DFT results

Q: What does r²SCAN give for the (100) CaPt₂GeSi surface (space group P4/nmm, #129) (6.4 Å film)?
A: The density of electronic states g(E) within roughly 0.2 eV on either side of the Fermi level is 0.545 states/eV per atom.